First-principles data

Q: What does HSE12s give for a neutral V_Te center (site 6 of 7) in rhombohedral MgCd₅ZnTe₇ (space group No. 160) (calculated in a cell of 42 atoms)?
A: The calculated widest band gap in the vicinity of the Fermi level is 1.704 eV and the calculated E_gap (HOMO-LUMO) is 1.704 eV.

Q: What does HISS give for the (111) surface of Tl2ReCl6 (space group Fm-3m) (22.5 Å film) (remark: not the ground state)?
A: The max. atomic spin moment m_s is 2.176 μ_B.

Task: estimate the PBEsol result for monoclinic Sc₃Ti₂N₄ (space group No. 12).
Answer: average volume per atom 11.5 Å³/atom

Task: estimate the PET-OMat-S (machine-learned potential) result for a neutral Sb-on-Ru antisite in HfRuSb (space group F-43m) (24-atom cell, from the pure elements).
Answer: defect formation enthalpy ΔH_f 0.94 eV

Task: estimate the LDA result for Ti3Ir2NiGa2Si (space group Amm2).
Answer: formation energy from the elements -0.82 eV atom⁻¹

Q: What does r2SCAN give for a neutral Mgᵢ center in rhombohedral Mg₃Zn₄S₅Se₂ (space group No. 160) (42-atom supercell, elemental reference states)?
A: The defect formation enthalpy ΔH_f is 1.79 eV.

Task: estimate the PBEsol result for orthorhombic BaSr₅Ti₄O₁₄ (space group No. 65).
Answer: average volume per atom 13.0 Å³/atom

Q: What does HSE06+D3(BJ) give for a P_S center (site 2 of 2) in trigonal HfSn₄S₂Se₈ (space group No. 156) (with 25% phosphorus) (remark: doubtful: the cells may differ in a second way, such as a distortion that only some of them made, so their differences needn't come from the stated change)?
A: The calculated E_gap (HOMO-LUMO) is 0.000 eV.